Relaxed structures from a DFT study of the reaction Ni(CH2CHCH2)* → Ni(CH2CCH2)* + H* on Ni-terminated δ-Ni2Si(100) (axes b < a < c) precovered with 8.6 SiCl per nm²

They can include metastable forms and reference structures, such as a clean host or a free molecule. Learned potentials proposed many of the starting structures, and made any amorphous part.

A slab (Cl9Ni48Si33), relaxed in rev-vdW-DF2 with the first 32 atoms held:
90
Lattice="10.2355 0 0 -0.551 10.2207 0 0 0 25" pbc="T T F"
Ni 0.311 1.679 6
Ni 7.85 4.234 6
Ni 5.154 6.789 6
Ni 2.457 9.344 6
Ni 4.737 0.949 6.646
Ni 2.041 3.504 6.646
Ni 9.58 6.059 6.646
Ni 6.883 8.614 6.646
Si 9.008 0.055 6.872
Si 6.311 2.61 6.872
Si 3.615 5.165 6.872
Si 0.918 7.72 6.872
Si 2.542 1.332 7.232
Si -0.155 3.887 7.232
Si 7.384 6.443 7.232
Si 4.687 8.998 7.232
Ni 8.507 2.226 7.459
Ni 5.81 4.782 7.459
Ni 3.114 7.337 7.459
Ni 0.417 9.892 7.459
Ni 6.777 0.401 8.104
Ni 4.081 2.956 8.104
Ni 1.384 5.511 8.104
Ni 8.923 8.067 8.104
Ni 0.762 2.154 8.508
Ni 8.3 4.709 8.508
Ni 5.604 7.264 8.508
Ni 2.907 9.819 8.508
Ni 9.268 0.329 9.154
Ni 6.571 2.884 9.154
Ni 3.874 5.439 9.154
Ni 1.178 7.994 9.154
Si 2.312 3.772 9.258
Si 9.827 6.34 9.257
Si 5.014 1.231 9.354
Si 7.137 8.905 9.393
Si 8.743 2.513 9.724
Si 6.07 5.065 9.675
Si 3.401 7.612 9.686
Si 0.681 10.149 9.743
Ni 0.117 4.163 9.848
Ni 2.809 1.605 9.903
Ni 7.627 6.708 9.95
Ni 4.936 9.278 9.98
Ni 7.29 0.907 10.631
Ni 1.864 6.032 10.643
Ni 9.301 8.62 10.616
Ni 4.667 3.443 10.726
Ni 0.218 1.616 11.014
Ni 7.659 4.156 11.117
Ni 2.45 9.213 11.126
Ni 5.046 6.632 11.162
Ni 2.005 3.431 11.49
Ni 9.547 5.919 11.498
Ni 4.628 0.959 11.608
Ni 6.769 8.505 11.649
Si 3.539 5.042 11.901
Si 0.763 7.625 11.876
Si 9.988 3.716 12.05
Si 2.43 1.274 12.152
Si 6.273 2.53 12.165
Si 7.34 6.335 12.218
Si 4.599 8.96 12.246
Si 8.262 10.124 12.257
Ni 0.31 9.912 12.479
Ni 8.49 2.202 12.677
Ni 3.033 7.259 12.791
Ni 6.59 0.358 12.974
Ni 5.855 4.71 13.01
Ni 8.898 7.889 12.958
Ni 1.261 5.19 13.095
Ni 3.856 2.874 13.245
Si 1.982 9.043 13.56
Si 5.065 6.731 13.678
Si 0.051 1.377 13.89
Si 9.46 5.751 13.866
Si 7.874 3.989 14.071
Si 1.707 3.154 14.168
Si 5.046 1.273 14.275
Si 2.621 6.008 14.672
Si 4.4 4.455 14.796
Cl 9.219 7.373 15.263
Cl 5.786 7.746 15.349
Cl 2.754 10.02 15.314
Cl 9.811 0.547 15.757
Cl 8.132 3.658 16.128
Cl 5.932 1.204 16.158
Cl 1.697 3.247 16.288
Cl 2.191 6.855 16.506
Cl 4.98 4.354 16.765
